{"compound": "Ni2Si0.375Ge0.625O4", "space_group": "Fd-3m", "system": "random mixed crystal", "method": "r2SCAN+U", "mixing enthalpy [meV atom⁻¹]": 1.9, "mixing enthalpy interaction parameter [eV per shared site]": 0.058, "net spin magnetic moment per atom [μ_B/atom]": 0.00, "ρ [g/cm³]": 5.78, "relative excess volume V^E/V_Vegard [%]": 0.0}
{"compound": "Te(O1−xSx)2 (x = 0.25)", "space_group": "P4_12_12", "system": "random mixed crystal", "method": "r2SCAN", "remark": "The cell didn't keep the structure that is given, since its atoms moved up to 1.8 Å from their sites, so its values are those of a distorted form", "mixing enthalpy [meV atom⁻¹]": 66.7, "mixing enthalpy interaction parameter [eV per shared site]": 0.533, "ρ [g/cm³]": 4.69, "relative excess volume V^E/V_Vegard [%]": 11.5}
{"compound": "ZnTe1−xSx (x = 0.111)", "space_group": "F-43m", "system": "random mixed crystal", "method": "r2SCAN+rVV10", "mixing enthalpy [meV atom⁻¹]": 18.2, "mixing enthalpy interaction parameter [eV per shared site]": 0.368, "ρ [g/cm³]": 5.61, "relative excess volume V^E/V_Vegard [%]": -0.2}
{"compound": "NbxV1−xAl3 (x = 0.75)", "space_group": "I4/mmm", "system": "random mixed crystal", "method": "r2SCAN", "mixing enthalpy [meV atom⁻¹]": 6.1, "mixing enthalpy interaction parameter [eV per shared site]": 0.129, "ρ [g/cm³]": 4.39, "relative excess volume V^E/V_Vegard [%]": 0.2}
{"compound": "(GaxAs1−x)2O3 (x = 0.875)", "space_group": "C2/m", "system": "random mixed crystal", "method": "r2SCAN", "mixing enthalpy [meV atom⁻¹]": 52.0, "mixing enthalpy interaction parameter [eV per shared site]": 1.190, "ρ [g/cm³]": 5.74, "relative excess volume V^E/V_Vegard [%]": -2.3}
{"compound": "LaxSr1−xRh2Ge2 (x = 0.5)", "space_group": "I4/mmm", "system": "random mixed crystal", "method": "r2SCAN", "mixing enthalpy [meV atom⁻¹]": 2.9, "mixing enthalpy interaction parameter [eV per shared site]": 0.059, "ρ [g/cm³]": 8.18, "relative excess volume V^E/V_Vegard [%]": -0.2}
{"compound": "AgxCu1−xAlO2 (x = 0.9)", "space_group": "R-3m", "system": "random mixed crystal", "method": "r2SCAN", "mixing enthalpy [meV atom⁻¹]": 4.3, "mixing enthalpy interaction parameter [eV per shared site]": 0.190, "ρ [g/cm³]": 6.19, "relative excess volume V^E/V_Vegard [%]": 0.0}
{"compound": "PbxMg1−xS (x = 0.109)", "space_group": "Fm-3m", "system": "random mixed crystal", "method": "r2SCAN+rVV10", "mixing enthalpy [meV atom⁻¹]": 46.6, "mixing enthalpy interaction parameter [eV per shared site]": 0.959, "ρ [g/cm³]": 3.42, "relative excess volume V^E/V_Vegard [%]": 1.1}
{"compound": "WxMo1−xS2 (x = 0.738)", "space_group": "P6_3/mmc", "system": "random mixed crystal", "method": "r2SCAN+rVV10", "mixing enthalpy [meV atom⁻¹]": -1.2, "mixing enthalpy interaction parameter [eV per shared site]": -0.019, "ρ [g/cm³]": 6.88, "relative excess volume V^E/V_Vegard [%]": 0.0}
{"compound": "Ca0.25La0.75VO3", "space_group": "Pnma", "system": "random alloy", "method": "r2SCAN+U", "mixing enthalpy [meV atom⁻¹]": -1.6, "mixing enthalpy interaction parameter [eV per shared site]": -0.043, "ρ [g/cm³]": 5.99, "relative excess volume V^E/V_Vegard [%]": 0.2}
{"compound": "Al3.5Ir0.5C3", "space_group": "R-3m", "system": "random mixed crystal", "method": "r2SCAN", "mixing enthalpy [meV atom⁻¹]": 86.4, "mixing enthalpy interaction parameter [eV per shared site]": 1.382, "net spin magnetic moment per atom [μ_B/atom]": 0.00, "ρ [g/cm³]": 4.59, "relative excess volume V^E/V_Vegard [%]": 1.1}
{"compound": "GdTixGa1−xO3 (x = 0.125)", "space_group": "Pnma", "system": "random mixed crystal", "method": "r2SCAN+U", "mixing enthalpy [meV atom⁻¹]": 2.5, "mixing enthalpy interaction parameter [eV per shared site]": 0.113, "net spin magnetic moment per atom [μ_B/atom]": 1.37, "ρ [g/cm³]": 7.99, "relative excess volume V^E/V_Vegard [%]": 0.1}